Simulation summary

We ran r²SCAN on MgGeAs2 [#122] and found that its formation energy is -0.37 eV/atom. We ran optB88-vdW on a sheet of MoTe2 (remark: doubtful: it includes the strain energy of another functional's geometry) and found that its formation energy is -0.16 eV/atom. When AlBN2 [#156] is calculated with GGA-PBE (remark: doubtful: it includes the strain energy of another functional's geometry), the formation energy is -1.11 eV/atom. When SnPtSe2S2 [#8] (m/n superlattice, m = 1, n = 1) is calculated with r²SCAN (remark: doubtful: it includes the strain energy of another functional's geometry), the formation energy is -0.46 eV/atom. When ordered GeS0.5Te0.5 [#8] is calculated with PET-MAD-S 1.6 (machine-learned potential) (remark: doubtful: it relaxed to a cell whose proportions differ from the given one's by over 8%), the formation energy is -0.09 eV/atom. When Ni7Sn2Si2 [#156] (m/n superlattice, m = 4, n = 4) is calculated with MACE-MPA-0 (machine-learned potential), the formation energy is -0.26 eV/atom. When a freestanding sheet of ordered GaSe0.5S0.5 is calculated with PBE+D3(BJ), the formation energy is -0.57 eV/atom. We ran r²SCAN on In3GaAl2As6 [#115] (remark: doubtful: it includes the strain energy of another functional's geometry) and found that its formation energy is -0.47 eV/atom. When vacancy-ordered double perovskite Cs2SnCl6 is calculated with GGA-PBEsol, the formation energy is -1.59 eV/atom. We ran PET-OMAD-S (machine-learned potential) on Hf4CN3 [C2/m] and found that its formation energy is -1.76 eV/atom. When NiPtPd2Si4 [#2] (m/n superlattice, m = 2, n = 2) is calculated with MACE-MPA-0 (machine-learned potential), the formation energy is -0.57 eV/atom. We ran r²SCAN on a freestanding sheet of MoSeTe (remark: doubtful: it includes the strain energy of another functional's geometry) and found that its formation energy is -0.47 eV/atom.